DFT results

Tl3BiI4Br2 [C2]; r2SCAN+rVV10; V/N: 42 A^3/atom
LaRhIrGa2 [P4/nmm]; r2SCAN meta-GGA; G-modulus: 34.1 GPa; elastic modulus: 94.5 GPa; Poisson ratio (ν): 0.38; crystal density: 10.1 g cm⁻³; modulus of hydrostatic compression: 136 GPa; Ranganathan–Ostoja-Starzewski anisotropy index: 0.05
Ba2AsSe4 [P21/m]; r2SCAN+rVV10; V/N: 30 A^3/atom
AuAsTe [Cm]; r2SCAN+rVV10; V/N: 24 A^3/atom